Au1 K1 Se1 (Cmcm)
functional: r2SCAN and r2SCAN+rVV10
clamped-ion dielectric permittivity ε(∞): 4.86
ε0 − ε∞: 3.09
index of refraction (n): 2.20
linear birefringence: 0.524
below-bandgap Fresnel reflectance: 0.141
electronic contribution to the polarizability: 11.5 Å³ per formula unit

Cu2 O4 Se1 (P2_1/c)
functional: HSE
clamped-ion dielectric permittivity ε(∞): 3.90
index of refraction (n): 1.97
linear birefringence: 0.059
below-bandgap Fresnel reflectance: 0.107
electronic contribution to the polarizability: 10.3 Å³ per formula unit

Co2 Mn1 S4 (Fd-3m)
functional: HSE
clamped-ion dielectric permittivity ε(∞): 9.83
index of refraction (n): 3.14
linear birefringence: 0.000
below-bandgap Fresnel reflectance: 0.267
electronic contribution to the polarizability: 20.0 Å³ per formula unit

Hf1 O4 Zr1 (I4_1md)
functional: HSE
clamped-ion dielectric permittivity ε(∞): 4.22
index of refraction (n): 2.05
linear birefringence: 0.116
below-bandgap Fresnel reflectance: 0.119
electronic contribution to the polarizability: 9.42 Å³ per formula unit

B2 Ba1 Ca1 O5 (P2_1/c)
functional: r²SCAN
remark: has imaginary modes
clamped-ion dielectric permittivity ε(∞): 2.83
index of refraction (n): 1.68
linear birefringence: 0.075
below-bandgap Fresnel reflectance: 0.065
electronic contribution to the polarizability: 11.2 Å³ per formula unit
ωLO,max: 1471 cm⁻¹

S4 Y2 Zn1 (Pnma)
functional: HSE
clamped-ion dielectric permittivity ε(∞): 5.14
index of refraction (n): 2.27
linear birefringence: 0.015
below-bandgap Fresnel reflectance: 0.151
electronic contribution to the polarizability: 23.3 Å³ per formula unit

Pd1 Rb2 Te2 (Immm)
functional: r2SCAN and r2SCAN+rVV10
clamped-ion dielectric permittivity ε(∞): 6.65
ε0 − ε∞: 2.72
index of refraction (n): 2.58
linear birefringence: 1.253
below-bandgap Fresnel reflectance: 0.194
electronic contribution to the polarizability: 26.9 Å³ per formula unit

Mg3 O4 Zn1 (Cmmm)
functional: HSE
clamped-ion dielectric permittivity ε(∞): 3.28
index of refraction (n): 1.81
linear birefringence: 0.005
below-bandgap Fresnel reflectance: 0.083
electronic contribution to the polarizability: 7.74 Å³ per formula unit

Cs2 F4 O1 Te1 (Cmcm)
functional: r²SCAN
clamped-ion dielectric permittivity ε(∞): 2.44
ε0 − ε∞: 5.47
index of refraction (n): 1.56
linear birefringence: 0.044
below-bandgap Fresnel reflectance: 0.048
electronic contribution to the polarizability: 13.6 Å³ per formula unit

Y4MgV3O12 (P-1)
functional: HSE
clamped-ion dielectric permittivity ε(∞): 4.55
index of refraction (n): 2.13
linear birefringence: 0.065
below-bandgap Fresnel reflectance: 0.131
electronic contribution to the polarizability: 28.9 Å³ per formula unit

As1 Ga1 S1 Si1 (P3m1)
functional: HSE
clamped-ion dielectric permittivity ε(∞): 7.36
index of refraction (n): 2.71
linear birefringence: 0.525
below-bandgap Fresnel reflectance: 0.213
electronic contribution to the polarizability: 14.6 Å³ per formula unit

Mg1 O8 S2 Zn1 (P2_1/c)
functional: HSE
clamped-ion dielectric permittivity ε(∞): 2.59
index of refraction (n): 1.61
linear birefringence: 0.013
below-bandgap Fresnel reflectance: 0.054
electronic contribution to the polarizability: 11.3 Å³ per formula unit

H1 O2 Y1 (P2_1/m)
functional: r²SCAN
clamped-ion dielectric permittivity ε(∞): 3.48
index of refraction (n): 1.87
linear birefringence: 0.069
below-bandgap Fresnel reflectance: 0.091
electronic contribution to the polarizability: 4.77 Å³ per formula unit
ωLO,max: 3813 cm⁻¹
measured: size of the birefringence 0.01 (at 589 nm)

Mn3O4F2 (P21/c)
functional: HSE
clamped-ion dielectric permittivity ε(∞): 5.92
index of refraction (n): 2.43
linear birefringence: 0.358
below-bandgap Fresnel reflectance: 0.174
electronic contribution to the polarizability: 14.0 Å³ per formula unit

chalcostibite CuSbS2 (Pnma)
functional: r2SCAN and r2SCAN+rVV10
clamped-ion dielectric permittivity ε(∞): 12.3
ε0 − ε∞: 10.7
index of refraction (n): 3.51
linear birefringence: 0.179
below-bandgap Fresnel reflectance: 0.310
electronic contribution to the polarizability: 15.5 Å³ per formula unit

Cl3 N1 Pr2 (Ibam)
functional: HSE
clamped-ion dielectric permittivity ε(∞): 3.96
index of refraction (n): 1.99
linear birefringence: 0.107
below-bandgap Fresnel reflectance: 0.109
electronic contribution to the polarizability: 17.3 Å³ per formula unit